First-principles data

rhombohedral Pt₂Ge₃S₂Se₃ (space group R3m, no. 160) (at 0.5 GPa) was studied in DFT (r2SCAN), where its density of states within about 0.2 eV of the Fermi energy equals 0.309 states/eV per atom. Within DFT (r2SCAN), tetragonal SnPbGe₂ (space group P-4m2, no. 115) is found to have a density of states within about 0.2 eV of the Fermi energy of 0.074 states/eV per atom. Within hybrid DFT (HSE06), VNi (space group Cmmm) (remark: doubtful: it relaxed to a cell whose proportions differ from the given one's by over 8%) is found to have a density of states within about 0.2 eV of the Fermi energy of 0.650 states/eV per atom and an average Fermi velocity of 3.450 10⁵ m/s. Within DFT (r2SCAN), cubic V₃Ir (space group Fm-3m, no. 225) is found to have a density of states within about 0.2 eV of the Fermi energy of 0.647 states/eV per atom, an average Fermi velocity of 2.670 10⁵ m/s, a directionally averaged bare plasma frequency of 3.172 eV and a product of resistivity and electron mean free path, averaged over directions of 15.55 10⁻¹⁶ Ω m². Within rev-vdW-DF2, ZrW2S2Se4 (space group C2) is found to have a density of states within about 0.2 eV of the Fermi energy of 0.682 states/eV per atom. Within DFT (LDA), tetragonal Ba₂RuZnN (space group P4/mmm, no. 123) is found to have a density of states within about 0.2 eV of the Fermi energy of 0.518 states/eV per atom. Ca6InGaO2 (space group Fm-3m) (at 4 GPa) was studied in DFT (PBEsol), where its density of states within about 0.2 eV of the Fermi energy equals 0.750 states/eV per atom. Within DFT (r2SCAN), trigonal CdIr₂Sn₂ (space group P-3m1, no. 164) (+3% equibiaxial strain in (0001)) is found to have a density of states within about 0.2 eV of the Fermi energy of 0.478 states/eV per atom and an average in-plane stress (tensile positive) of 5.134 GPa.